Simulation summary

* amorphous In-Zn oxide (In:Zn = 1:5), O atom (neighbours Zn at 1.89 Å (which has 3 O), Zn at 1.98 Å (4 O), Zn at 2.13 Å (4 O), Zn at 2.15 Å (4 O); 1.61 Å from the defect) at an O vacancy (charge +2; the missing O was bonded to 4 Zn; nearest metals Zn at 1.9 Å, Zn at 1.9 Å, Zn at 2.1 Å, Zn at 2.3 Å and Zn at 3.4 Å): DFT-r2SCAN (remark: such values missed their lab check; a learned potential made the glass; includes a lasting rearrangement of the glass) C_Q(¹⁷O) -2.65 MHz, quadrupolar asymmetry parameter η_Q 0.20
* amorphous In-Ga mixed oxide with a molar In-to-Ga ratio of 1:2, Ga atom (bonded to 4 O at 1.83 to 1.85 Å), quenched, defect-free, sample ID 6: LAK on r²SCAN geometries (remark: such values missed their lab check; a learned potential made the glass) gallium-71 quadrupolar coupling C_Q 16.9 MHz